Compound & Symmetry & Theory & Calculated band gap [eV] \\
\hline
PoBiBr & P3m1, No. 156 & PBE0 & 1.72 \\